Computed values

B2Te5 (I4/m) | DFT-HSE06 | calculated E_gap 1.29 eV
AgTaS3 (Cmcm) | PET-OMAD-S (machine-learned potential) | formation energy from the elements -0.75 eV atom⁻¹
gamma-GaSe, neutral selenium-on-gallium antisite defect (site 2 of 2), cell size N_atoms = 28 | r2SCAN+D3(BJ) | net spin magnetization integrated over the cell 1.074 Bohr magnetons | largest local spin magnetic moment μ_spin 0.207 Bohr magnetons
CaCdZn (Ima2) | DFT-PBE | length of lattice vector a 4.778 Å | b 8.006 Å | lattice parameter c 7.544 Å | ρ 5.015 g/cm^3 | ⟨dNN⟩ 2.866 Å | shortest interatomic distance d_min 2.642 Å
ZrC, (001)-cut slab, slab thickness of about 9 Å | DFT-PBEsol | work function φ 4.01 eV
TaNbC (P3m1) | DFT-PBEsol | density of states within about 0.2 eV of the Fermi energy 0.301 states/eV per atom | GH 128.2 GPa | VRH-averaged elastic modulus E 329.2 GPa | single-crystal elastic constant C11 464.5 GPa | single-crystal elastic constant C12 158.5 GPa | single-crystal elastic constant C13 137.9 GPa
Hf2ZrNbO8 (Amm2) | DFT-PBEsol | length of lattice vector a 3.556 Å | b 7.112 Å | lattice parameter c 10.21 Å
TiVSi4 (Amm2), (0 1 0) slab, 3.5-Å-thick slab | DFT-PBE | work function φ 4.61 eV